Calculations on the transition state of the gas-phase oxidative addition IrCp + NH3 → IrH(NH2)Cp (S = 0 pathway) with ωB97X-D3(BJ) yield a modulus of the imaginary frequency ω‡ of 1262 cm-1 and a total Hirshfeld charge of the reactant 1 fragment of -0.07 e. With ωB97X-D3(BJ), we obtain for the transition state of the gas-phase ligand exchange Hf(N(CH3)2)4 + SiH(CH3)3 → HfH(N(CH3)2)3 + Si(CH3)3(N(CH3)2) (singlet path) a modulus of the imaginary frequency ω‡ of 56 cm-1, a hafnium–silicon interatomic distance for the additional bond joining the reactants of 2.98 Å, a Mayer bond order of the additional Hf–Si bond between the two reactants of 0.21 and a total Hirshfeld charge of the reactant 1 fragment of 0.07 e. With ωB97X-D3(BJ), we obtain for the saddle point of the gas-phase protolysis reaction MoOF4 + CH3CH(CH3)OH → MoO(CH3CH(CH3)O)F3 + HF (S = 0 pathway) a modulus of the imaginary frequency ω‡ of 700 cm-1 and a total Hirshfeld charge of the reactant 1 fragment of -0.13 e. With ωB97X-D3(BJ), we obtain for the TS of the addition reaction VOCl3(g) + Si2H6(g) → V(SiH3O)(SiH3)Cl3(g) (S = 0 pathway) a modulus of the imaginary frequency ω‡ of 308 cm-1, a vanadium–silicon interatomic distance for the additional bond joining the reactants of 2.70 Å, a Mayer bond order of the additional V–Si bond between the two reactants of 0.34 and a total Hirshfeld charge of the reactant 1 fragment of -0.23 e. Calculations on the TiF4 + SiCl(CH3)3 → TiClF3 + SiF(CH3)3 ligand-exchange transition state in the gas phase (S = 0 pathway) with ωB97X-D3(BJ) yield a modulus of the imaginary frequency ω‡ of 175 cm-1 and a total Hirshfeld charge of the reactant 1 fragment of -0.14 e.